Simulation summary

ωB97M-V//r²SCAN+rVV10 run on bulk HfF4 (C2/c), etch reaction HfF4(s) + CH3COOH(g) → HfF3(CH3COO)(g) + HF(g) (remark: only r2SCAN+rVV10 has a lab check's verdict) finished: overall reaction energy per atom removed = 2.81 eV
HSE06-D3(BJ)//r²SCAN+rVV10 run on α-AlF3 (11-20), reaction Al* + 3 F* + NH3(g) → Al vacancy + AlF3(NH3)(g) at a top Al atom (originally bonded to 5 F), 1.39 nm² supercell (remark: not checked against measurements) finished: overall reaction energy per atom removed = 2.09 eV
RPBE//r²SCAN+rVV10 run on F-terminated α-Al2O3(0001) (10.2 F/nm²), reaction Al* + 3 F* + 2 Hacac(g) → Al vacancy + AlF(acac)2(g) + 2 HF(g) at a top Al atom (originally bonded to 3 F and 3 O), rebuilt surface structure, A_cell = 1.37 nm² (remark: r2SCAN+rVV10 missed its lab check on which materials etch; the starting site has a lower form; the surface has many rebuilt forms, and lower ones may exist) finished: overall reaction energy per atom removed = 2.33 eV
HSE06-D3(BJ)//r²SCAN+rVV10 run on β-ZrF4(100) with one extra ZrF4 unit, reaction Zr* + 4 F* + 2 Al(CH3)3(g) → ZrF2(CH3)2(g) + 2 AlF(CH3)2(g) at the added Zr atom (originally bonded to 6 F), 1.54 nm² supercell (remark: r2SCAN+rVV10 missed its lab check on which materials etch) finished: overall reaction energy per atom removed = 2.18 eV
RPBE//r²SCAN+rVV10 run on chlorinated m-HfO2(-111), Cl areal density 9.2 × 10¹⁴ cm⁻², reaction Hf* + 4 Cl* + 2 NMe3(g) → Hf vacancy + HfCl4(NMe3)2(g) at a top Hf atom (originally bonded to 4 O and 3 Cl), 1.31 nm² supercell (remark: not checked against measurements; includes the strain of a crowded layer; may include a rearrangement of the surface) finished: overall reaction energy per atom removed = -2.78 eV
rev-vdW-DF2//r²SCAN+rVV10 run on (-111) surface of β-ZrF4, reaction Zr* + 4 F* + 2 HCOOH(g) → Zr vacancy + ZrF2(HCOO)2(g) + 2 HF(g) at a top Zr atom (originally bonded to 6 F), 1.80 nm² supercell (remark: r2SCAN+rVV10 missed its lab check on which materials etch) finished: overall reaction energy per atom removed = 2.55 eV